Calculated properties

ωB97X-D3(BJ) gives the transition state of the gas-phase silylation Mo((CH3)3CN)2Cl2 + Si2H6 → Mo((CH3)3CN)2(SiH3)Cl + SiH3Cl (singlet path) an imaginary frequency magnitude of 86 cm⁻¹, an additional inter-reactant Mo–Si bond distance of 2.77 Å, a MBO of the extra Mo–Si bond between the two reactants of 0.38, a length of the shorter additional bond between the reactants (N-Si) of 2.66 Å, a N-Si Mayer bond index for the shorter of the additional bonds between the reactant fragments of 0.13 and a length of the longer additional bond between the reactants (N-Si) of 2.72 Å.

ωB97X-D3(BJ) predicts that the TS of the protolysis AlH(CH3)Cl(g) + H2(g) → AlH2Cl(g) + CH4(g) (on the S = 0 spin surface) has an imaginary frequency magnitude of 1464 cm⁻¹, an additional inter-reactant Al–H bond distance of 1.65 Å, a MBO of the extra Al–H bond between the two reactants of 0.32 and a Hirshfeld charge of the first reactant fragment of 0.00 e.

ωB97X-D3(BJ) predicts that the first-order saddle point on the gas-phase ligand-exchange pathway from GeH3CH2CH3 + Zn(C2H5)2 to GeH2(CH2CH3)2 + ZnH(C2H5) (on the S = 0 spin surface) has an imaginary frequency magnitude of 254 cm⁻¹, an additional inter-reactant Ge–Zn bond distance of 2.57 Å, a MBO of the extra Ge–Zn bond between the two reactants of 0.32 and a Hirshfeld charge of the first reactant fragment of -0.04 e.